{"formula": "ZnCu₂Li", "sg": "Fm3̄m", "xc": "GGA-PBEsol", "bulk modulus B [GPa]": 97}
{"formula": "ScInN₂", "sg": "P4̄m2", "xc": "GGA-PBEsol", "m_h* (harmonic average over directions) [m_0]": 1.111, "arithmetic mean of the Voigt and Reuss shear moduli [GPa]": 44.19, "polycrystalline Young's modulus (Hill) [GPa]": 120.0, "c11 [GPa]": 232.0, "c12 [GPa]": 75.98}